Calculated properties

Q: What does r2SCAN with HSE06 band edges give for the a-HfO2–crystalline Nb3TaC4 interface, interfacial oxygen 7 nm⁻² (remark: a learned potential made the glass; doubtful)?
A: The Schottky barrier Φp is 3.802 eV.